Simulation summary

When Nb2SnBaO8(100) surface (C2/m) (film thickness 13.5 Å) is calculated with r2SCAN meta-GGA, the specific surface energy is 1.66 J m-2.

When the (110) surface of Hf2MoRu (P4/mmm) (6.8 Å film) is calculated with PET-OMat-S (machine-learned potential), the specific surface energy is 2.11 J m-2.

We ran r2SCAN+rVV10 on RhIr2Cr(100) surface (I-4m2) (film thickness 3.8 Å) (remark: doubtful: it includes the strain energy of another functional's geometry) and found that its specific surface energy is 2.98 J m-2.

When RuLaNAs(100) surface (P4/nmm) (film thickness 6.1 Å) is calculated with PET-OMat-S (machine-learned potential), the specific surface energy is 1.28 J m-2.